When the reaction F* + Hf(MeCp)2Me(OMe) → OMe* + Hf(MeCp)2MeF (Hf(MeCp)2Me(OMe) = methoxo(methyl)bis(methylcyclopentadienyl)hafnium) on a-Al2O3 with 7.2 F/nm² (2.22 nm² cell) is calculated with r2SCAN+rVV10 (remark: one patch of a glass that a learned potential made; the slab has a lower form), the bond distance of the new O-Al bond in the final state is 1.69 angstrom.